DFT results

Within r²SCAN+rVV10, Hg3SnF6 in P-1 is found to have a calculated Kane parameter E_p for the transition across the lowest direct bandgap of 2.84 eV.

Within r²SCAN+rVV10, Cl8ThTi in C2 is found to have a calculated Kane parameter E_p for the transition across the lowest direct bandgap of 0.03 eV.

Within DFT-r2SCAN, AsCsNa2 in Fm-3m is found to have a calculated Kane parameter E_p for the transition across the lowest direct bandgap of 7.73 eV.

Within r²SCAN+rVV10, AuBr3K in C2/m is found to have a calculated Kane parameter E_p for the transition across the lowest direct bandgap of 2.15 eV.

calcium cyanamide (CaCN2) in R-3m was studied in r²SCAN+rVV10, where its calculated Kane parameter E_p for the transition across the lowest direct bandgap equals 0.00 eV.

Within r²SCAN+D4, antimony sulfochloride (SbSCl) in C2/m is found to have a calculated Kane parameter E_p for the transition across the lowest direct bandgap of 0.00 eV.

CaRbSb in P4/nmm was studied in r²SCAN+rVV10, where its calculated Kane parameter E_p for the transition across the lowest direct bandgap equals 0.72 eV and its calculated absorption onset offset E_onset − E_g equals 0.12 eV.

Within r²SCAN+rVV10, Ca3PSb in Pm-3m is found to have a calculated Kane parameter E_p for the transition across the lowest direct bandgap of 1.56 eV.

Within r²SCAN+rVV10, Be10P2Se7 in I-4m2 is found to have a calculated Kane parameter E_p for the transition across the lowest direct bandgap of 1.17 eV.

cotunnite-type strontium chloride (gap: HSE06, wavelength: 589, thickness: 500) was studied in r²SCAN+rVV10, where its calculated Kane parameter E_p for the transition across the lowest direct bandgap equals 0.00 eV.

Within r²SCAN+D4, Cd3Ti4S8Cl6 in C2/m is found to have a calculated Kane parameter E_p for the transition across the lowest direct bandgap of 0.00 eV.

BK3P2 in C2/c was studied in r²SCAN+rVV10, where its calculated Kane parameter E_p for the transition across the lowest direct bandgap equals 0.00 eV.

Within r²SCAN+rVV10, CdLi4P2 in R3m is found to have a calculated Kane parameter E_p for the transition across the lowest direct bandgap of 2.43 eV and a calculated absorption onset offset E_onset − E_g of 0.14 eV.

AgPO3 in P212121 (gap: HSE06, wavelength: 1550, thickness: 500) was studied in r²SCAN+rVV10, where its calculated Kane parameter E_p for the transition across the lowest direct bandgap equals 0.00 eV.

GaOSbSr in P63mc was studied in DFT-r2SCAN, where its calculated Kane parameter E_p for the transition across the lowest direct bandgap equals 6.17 eV and its calculated absorption onset offset E_onset − E_g equals 0.34 eV.

Within r²SCAN+rVV10, Cs2RbAg3As2 in R-3m is found to have a calculated Kane parameter E_p for the transition across the lowest direct bandgap of 0.72 eV and a calculated absorption onset offset E_onset − E_g of 0.26 eV.

Mg3O4Zn in I4/mmm (gap: HSE06, wavelength: 589, thickness: 500) was studied in DFT-r2SCAN, where its calculated Kane parameter E_p for the transition across the lowest direct bandgap equals 10.41 eV.

Within DFT-r2SCAN, BaLiTe3Y in Cmcm (gap: HSE06, wavelength: 589, thickness: 500) is found to have a calculated Kane parameter E_p for the transition across the lowest direct bandgap of 0.07 eV.

Within DFT-r2SCAN, Ca2Mg2GeSi in P4mm is found to have a calculated Kane parameter E_p for the transition across the lowest direct bandgap of 0.00 eV.

Within DFT-r2SCAN, AsBrSe in P21/m is found to have a calculated Kane parameter E_p for the transition across the lowest direct bandgap of 0.76 eV.

AlTiO3I in R-3 was studied in DFT-r2SCAN, where its calculated Kane parameter E_p for the transition across the lowest direct bandgap equals 0.08 eV.

H4O4PbSn in C2 (gap: HSE06, wavelength: 589, thickness: 500) was studied in r²SCAN+rVV10, where its calculated Kane parameter E_p for the transition across the lowest direct bandgap equals 0.94 eV.

GaITe in Pmn21 was studied in r²SCAN+rVV10, where its calculated Kane parameter E_p for the transition across the lowest direct bandgap equals 2.26 eV.

GeS2Se2Zn2 in Fmm2 was studied in DFT-r2SCAN, where its calculated Kane parameter E_p for the transition across the lowest direct bandgap equals 5.84 eV.